First-principles data

Calculations on the gas-phase reaction TeH(NiPr2) → TeH + NiPr2 with a collision-limit estimate on r²SCAN-D4//PBE0-D3(BJ) (remark: not checked against measurements; spin-orbit coupling is treated only roughly) yield a log10 of the upper-bound first-order rate constant (s⁻¹) in the high-pressure limit at 200 °C of 3.3, a log10 of the upper-bound first-order rate constant (s⁻¹) in the high-pressure limit at 300 °C of 5.9 and a log10 of the upper-bound first-order rate constant (s⁻¹) in the high-pressure limit at 400 °C of 7.7. With a collision-limit estimate on CCSD(T)//PBE0-D3(BJ), we obtain for the gas-phase reaction MoF4 → MoF3 + F (remark: not checked against measurements) a log10 of the upper-bound first-order rate constant (s⁻¹) in the high-pressure limit at 200 °C of -30.2, a log10 of the upper-bound first-order rate constant (s⁻¹) in the high-pressure limit at 300 °C of -22.0 and a log10 of the upper-bound first-order rate constant (s⁻¹) in the high-pressure limit at 400 °C of -16.2. Calculations on the gas-phase reaction [BaEt2]2 → 2 BaEt2 with a collision-limit estimate on r²SCAN-D4//PBE0-D3(BJ) (remark: not checked against measurements) yield a log10 of the upper-bound first-order rate constant (s⁻¹) in the high-pressure limit at 200 °C of -1.6, a log10 of the upper-bound first-order rate constant (s⁻¹) in the high-pressure limit at 300 °C of 2.1 and a log10 of the upper-bound first-order rate constant (s⁻¹) in the high-pressure limit at 400 °C of 4.7. Calculations on the gas-phase reaction TiF(OH)3 → Ti(OH)3 + F with a collision-limit estimate on ωB97M(2)//PBE0-D3(BJ) (remark: not checked against measurements) yield a log10 of the upper-bound first-order rate constant (s⁻¹) in the high-pressure limit at 200 °C of -44.3, a log10 of the upper-bound first-order rate constant (s⁻¹) in the high-pressure limit at 300 °C of -33.6 and a log10 of the upper-bound first-order rate constant (s⁻¹) in the high-pressure limit at 400 °C of -26.1. With a collision-limit estimate on PBE0-D3(BJ), we obtain for the gas-phase reaction NbOF3 → NbOF2 + F (remark: not checked against measurements) a log10 of the upper-bound first-order rate constant (s⁻¹) in the high-pressure limit at 200 °C of -47.5, a log10 of the upper-bound first-order rate constant (s⁻¹) in the high-pressure limit at 300 °C of -36.1 and a log10 of the upper-bound first-order rate constant (s⁻¹) in the high-pressure limit at 400 °C of -28.1. With a collision-limit estimate on CCSD(T)//PBE0-D3(BJ), we obtain for the gas-phase reaction Si(NMe2)3(OtBu) → Si(NMe2)2(OtBu) + NMe2 (remark: not checked against measurements) a log10 of the upper-bound first-order rate constant (s⁻¹) in the high-pressure limit at 200 °C of -25.4, a log10 of the upper-bound first-order rate constant (s⁻¹) in the high-pressure limit at 300 °C of -17.4 and a log10 of the upper-bound first-order rate constant (s⁻¹) in the high-pressure limit at 400 °C of -11.8. Calculations on the gas-phase reaction ScFCl2 → ScCl2 + F with a collision-limit estimate on CCSD(T)//PBE0-D3(BJ) (remark: not checked against measurements) yield a log10 of the upper-bound first-order rate constant (s⁻¹) in the high-pressure limit at 200 °C of -55.5, a log10 of the upper-bound first-order rate constant (s⁻¹) in the high-pressure limit at 300 °C of -42.9 and a log10 of the upper-bound first-order rate constant (s⁻¹) in the high-pressure limit at 400 °C of -34.0. Calculations on the gas-phase reaction ReCp(CO)2(PEt3) → ReCp(CO)(PEt3) + CO with a collision-limit estimate on PBE0-D3(BJ) (remark: not checked against measurements) yield a log10 of the upper-bound first-order rate constant (s⁻¹) in the high-pressure limit at 200 °C of -16.1, a log10 of the upper-bound first-order rate constant (s⁻¹) in the high-pressure limit at 300 °C of -10.1 and a log10 of the upper-bound first-order rate constant (s⁻¹) in the high-pressure limit at 400 °C of -5.9.